Simulation summary

Y2FeSn2 (C2/m) / r²SCAN / d ln M/d ln V 0.54 / K 74.1 GPa
Sc6CoSb2 (P-62m) / r²SCAN / d ln M/d ln V 0.67 / K 77.7 GPa